Computed values

An H atom (neighbours Zn at 1.64 Å (which has 3 O), Zn at 1.66 Å (3 O); nearest O at 2.47 and 2.57 Å) at an O vacancy holding one H (charge -1; as H on metal; the missing O was bonded to 2 Ga and 2 Zn; nearest metals Ga at 1.3 Å, Zn at 1.8 Å, Zn at 2.1 Å, Zn at 3.2 Å and Zn at 3.4 Å) in amorphous Ga-Zn oxide (Ga:Zn = 1:1) was studied in LAK on r2SCAN geometries (remark: such values missed their lab check, which had only other elements; a learned potential made the glass; metals trap two of the electrons, and in HSE06 such forms are almost never as stable as charge +1), where its ²H NMR quadrupolar coupling parameter C_Q equals 0.074 MHz and its ηQ equals 0.37.